DFT results

According to GW (G0W0 from PBE), anatase HfO₂ (I4₁/amd) ((001) biaxial strain, ε = -3%) has a computed minimum direct band gap of 6.790 eV. Experiment gives unstrained HfO2 (phase not stated) a smallest direct gap of 5.9 eV.
According to rVV10, Pb₂ZrTiO₆ (Pmm2) has a computed minimum direct band gap of 2.388 eV.
According to r2SCAN, Ba₄Zr₃SnO₁₂ (P4/mmm) ((001) biaxial strain, ε = -1%) has a computed minimum direct band gap of 3.783 eV.
At the PBE level, Y₄HfZrO₁₀ (Amm2) (+2.25% equibiaxial strain in (100), other strain components zero) shows a computed minimum direct band gap of 4.277 eV.
At the HSE06@PBE level, K₂AgSbBr₆ (Fm-3m) shows a computed minimum direct band gap of 2.718 eV.
According to PBE, InI (Cmcm) (at 3 GPa) has a computed minimum direct band gap of 0.902 eV.
At the GLLB-SC level, InGaPAs (R3m) ((0001) biaxial strain, ε = -0.5%) shows a computed minimum direct band gap of 0.644 eV.
At the PBE0@PBE level, GeZn2O3 (P63mc) shows a computed minimum direct band gap of 2.973 eV.